We ran r2SCAN on HSE06 geometries on V_O-N_O in wurtzite zinc(II) oxide (charge 0, spin 1/2, about Cs symmetry, nucleus: Zn with 3 O at 1.94 to 1.95 Å, with the most spin, mean of 2 alike) (remark: this charge is never the stable one; the isotropic part lacks core polarization) and found that its isotropic part of the zinc-67 hyperfine coupling is 103 MHz and its Zn-67 anisotropic HFCC A_dip (A∥ = A_iso + 2A_dip) is 6.18 MHz.

We ran PBEsol on HSE06 geometries on V_Ga-Si_Ga in monoclinic indium gallium zinc oxide (space group P2/m) (Ga and Zn ordered in rows, charge -1, spin 1/2, about C1 symmetry, nucleus: Zn with 4 O at 1.97 to 2.00 Å, 2.0 Å from the atom with the most spin) (remark: this charge is never the stable one; the isotropic part lacks core polarization) and found that its isotropic part of the zinc-67 hyperfine coupling is -13.7 MHz and its Zn-67 anisotropic HFCC A_dip (A∥ = A_iso + 2A_dip) is -2.68 MHz.